Simulation summary

Si (silicon), interstitial Cl atom, charge 0, spin 1/2, about C2 symmetry, nucleus: Si with 4 Si at 2.36 Å, 5.04 Å from the atom with the most spin, mean of 2 alike by HSE06 (remark: the cell is far too small for this state; sensitive to the k-mesh; rough, as it's sensitive to the k-mesh; the isotropic part lacks core polarization) => ²⁹Si Fermi contact term -14.1 MHz, ²⁹Si anisotropic hyperfine parameter b (with A∥ = a + 2b) -0.20 MHz
Ni in place of one Si atom 2.3 Å below the Mo/Si-terminated tetragonal MoSi2(110) surface by BEEF-vdW on rescaled rev-vdW-DF2 geometries (remark: the same calculation in rev-vdW-DF2 missed its lab check on pure metals) => formation energy of substitutional Ni with respect to elemental solid Si and ferromagnetic bulk Ni 1.52 eV, ΔE_seg (this site minus the equivalent site at 4.5 Å depth) -0.22 eV
glassy As2Se3, reaction As-Se + HF → As-F + H-Se of one molecule with one As-Se bond, at the bond with the lowest TS energy found by PBE0-D3(BJ) on r2SCAN+rVV10 geometries (remark: barely checked against measurements; a learned potential made the glass; probably about 0.2 eV too low, to judge by coupled cluster on molecules) => activation energy relative to the molecule's lowest-energy state next to the bond 0.92 eV
rutile-phase SnO2(110), clean, band of the skeletal bend at Sn bonded to six O (mixed with the Hf-O stretch of O bonded to Hf and three Sn; skeletal bend at Hf bonded to three Cl and three O; one mode per cell) at the reacting site after the step HfCl4 → HfCl3* + Cl*, cell area 1.3 nm² by PBEsol (remark: such values missed their lab check in r2SCAN+rVV10; the product may have lower forms; less sure, as it couples to atoms that were held) => harm. freq. 354 cm^-1
gas-phase oxidative addition CuCp + SiH2Cl2 → Cu(SiH2Cl)CpCl by PW6B95-D3(BJ)//ωB97X-D3(BJ) (remark: the same calculation in ωB97M-V missed its lab check on transition metals' reaction enthalpies; a species has a lower, rearranged form; the bond is only partly broken in the product) => 298 K reaction enthalpy -47.6 kJ/mol
initially bare amorphous InGaZnO4 surface modified by 6.0 added HCl per nm², recoil ejection of GaCl from the surface, kick along the outward normal to the group GaCl as a whole with ligands that it shared with its neighbours, which has 4 Ga-O and 1 Cl-Zn bonds to the surface and whose Ga lies 3.52 Å below the highest atom, 1.16 nm² cell at 0 K, one trajectory after a recoil of 14.28 eV, the departing fragment being the kicked atoms with any ligands that hung on them, less any that have broken away by r2SCAN molecular dynamics (remark: may be off, as the trajectory didn't conserve energy well; a learned potential made the glass) => sum of the atomic-sphere magnetic moments of the departing fragment at 106.3 fs 0.00 μB, sum of the atomic-sphere magnetic moments of the departing fragment at 133.3 fs 0.00 μB, sum of the atomic-sphere magnetic moments of the departing fragment at 167.8 fs 0.00 μB, sum of the atomic-sphere magnetic moments of the departing fragment at 202.3 fs 0.00 μB, sum of the atomic-sphere magnetic moments of the departing fragment at 248.8 fs 0.00 μB
In-Ga-Zn oxide (amorphous, 1:4:1 metal atomic ratio), Ga atom (bonded to 4 O; 3.63 Å from the defect) at an O vacancy holding two H (charge 0; as two H on metals; the missing O was bonded to 1 In, 1 Ga and 2 Zn; nearest metals Zn at 1.9 Å, Zn at 2.0 Å, In at 2.2 Å, Ga at 2.3 Å and Ga at 3.6 Å) by LAK on r2SCAN geometries (remark: such values missed their lab check; a learned potential made the glass; includes a lasting rearrangement of the glass) => NQCC C_Q for Ga-71 24.5 MHz
gas-phase formation of SiH3Cl and AlH2(CH3) from SiH2ClCH3 and AlH3 via ligand exchange by PW6B95-D3(BJ)//ωB97X-D3(BJ) (remark: not checked against measurements) => 298 K reaction enthalpy 6.9 kJ/mol
Ta2C (tantalum hemicarbide) [P-3m1, #164], Cr diffusion via vacancies, substituting for Ta, as a complex with a vacant Ta site by RPBE on r2SCAN geometries => magnetic moment of Cr at the transition state 0.41 μB
BH3* on N(CH3)2-precovered Mo(110), 4.5 N(CH3)2 nm⁻², surface cell area 1.12 nm² by rev-vdW-DF2 (remark: this method missed its lab check on clean surfaces; the layer rearranges into a higher form than its reference, and a lower one may exist) => Ead (negative = bound) -2.33 eV, coverage-induced change in adsorption energy from the clean surface (positive if weaker) 0.64 eV
TiN(001)/m-ZrO2(010)/TiN(001) (+5.5 O/nm²), N on O's site (0.7 Å outside the electrode's outer plane; nearest its centre are N at 0.0 Å, N at 1.4 Å and Ti at 2.0 Å) in a stack by PBEsol on r2SCAN geometries (remark: atoms' shifts narrowly missed their lab check; one small model of the interface; includes a wider rearrangement of the stack; atoms move off their sites) => initial-state O 1s core-electron binding energy shift (ΔCEBE) induced by the defect on one atom lying 2.8 Å from its centre, the 2nd of 3 classes at that radius from highest to lowest value 0.05 eV, initial-state O 1s core-electron binding energy shift (ΔCEBE) induced by the defect on one atom lying 2.8 Å from its centre, the highest in value of 3 classes at that radius 0.19 eV, defect-induced initial-state Ti 2p CLS of a single atom at 2.8 Å from the centre of the defect -0.05 eV, defect-induced initial-state N 1s CLS of a single atom at 2.8 Å from the centre of the defect -0.27 eV, defect-induced initial-state Ti 2p CLS of a single atom at 2.9 Å from the centre of the defect -0.60 eV, defect-induced initial-state Ti 2p CLS of a single atom at 3.0 Å from the centre of the defect -0.07 eV
hexagonal lanthana [P-3m1, #164], Ge-for-La substitution, charge -2, spin 1/2, about C1 symmetry, nucleus: Ge with 2 O at 1.94 to 1.98 Å and 1 La at 3.25 Å, part of the defect and with the most spin by HSE06 (remark: this charge is never the stable one; the isotropic part lacks core polarization) => isotropic component of the germanium-73 hyperfine tensor 46.4 MHz, ⁷³Ge dipolar hyperfine constant T (A∥ = a_iso + 2T) -26.4 MHz